Simulation summary

Calculations on the (110) surface plane of KBaHgSb (space group F-43m) (11.6 Å film) with HSE yield an electron affinity of 2.0 eV.

Calculations on the (100) surface of MgPb4S4Se (space group Imm2) (8.1 Å film) with GGA-PBEsol yield an electron affinity of 3.2 eV.